First-principles data

Q: What does r²SCAN give for rhombohedral Y₂IrSe (R3̄m)?
A: The absorptive part of the interband relative permittivity at 0.5 eV is 8.6, the absorptive part of the interband relative permittivity at 0.75 eV is 11, the absorptive part of the interband relative permittivity at 1 eV is 8.3, the absorptive part of the interband relative permittivity at 1.25 eV is 3.7, the absorptive part of the interband relative permittivity at 1.5 eV is 11 and the absorptive part of the interband relative permittivity at 2 eV is 14.